Computed values

nitrogen-vacancy–hydrogen complex near the interface of Al2O3-capped Al0.25Ga0.75N(0001), 1.5 Å into the Al0.25Ga0.75N from interface 1, the Ga face, (0001), of Al0.25Ga0.75N against Al2O3 | DFT (r2SCAN) (remark: one site in one model; a metastable level in HSE06; the passivant doesn't stay bonded at the defect; includes a wider rearrangement of the stack; its depth differs with its charge; the same calculation in HSE06 missed its lab check) | +4/+3 CTL relative to the Al0.25Ga0.75N VBM 2.24 eV | +3/+2 CTL relative to the Al0.25Ga0.75N VBM 0.87 eV | +2/+1 CTL relative to the Al0.25Ga0.75N VBM 2.53 eV